Computed values

## monoclinic gallium oxide, Cd(Ga) center, q = -1 defect on the Ga(oct) site, excl. free-carrier scattering, directional avg.
PBEsol (partly with r2SCAN force constants) + T-matrix and Boltzmann transport results
remark: the same calculation in r2SCAN missed its lab check on dopants that give free carriers; the defect's scattering is probably a little low
k_L (300 K, defect conc. 1e17 cm⁻³): 17.0 W/(m K)
lattice thermal conductivity κ_L (300 K, 1e18 defects/cm³): 16.9 W/(m K)
lattice thermal conductivity (LTC) with 1 × 10^19 defects/cm^3 at T = 300 K: 16.5 W/(m K)
lattice thermal conductivity at 300 K for a defect concentration of 1 × 10²⁰ cm⁻³: 13.9 W/(m K)
lattice thermal conductivity at 300 K for a defect concentration of 1 × 10²¹ cm⁻³: 8.29 W/(m K)

## zinc-blende boron arsenide, Fe(i) center, defect charge +1, spin moment 3 μ_B, concentration 1·10²⁰ cm⁻³, neglecting scattering by free electrons and holes
HSE06 (partly with r2SCAN force constants) + T-matrix and Boltzmann transport results
remark: the same calculation in r2SCAN missed its lab check on dopants that give free carriers; leaves out scattering by the defect's spin or reorientation; rough, as its electronic state depends on the k-points
κ_L (300 K, massless defect, IFC perturbation only): 153 W/(m K)